First-principles data

When ThTeF2 (Pmmn) is calculated with HSE06, the lattice constant a is 4.191 Å, the lattice constant b is 5.787 Å, the lattice constant c is 6.383 Å, the density is 8.529 g/cm³, the mean distance to the nearest neighbour is 2.653 Å and the shortest distance from Te to its first shell of neighbours is 3.223 Å.
We ran r2SCAN+SOC on CaLaPt4 (F-43m) and found that its density of states within about 0.2 eV of the Fermi level is 0.736 states/eV per atom.
We ran r2SCAN on B2 rhodium aluminide and found that its resistivity at 300 K is 4.2 μΩ cm.
We ran CHGNet 0.3.0 (machine-learned potential) on BaNi2P2 (I4/mmm) and found that its lowest optical phonon at the zone centre (negative if imaginary) is 70.01 cm⁻¹.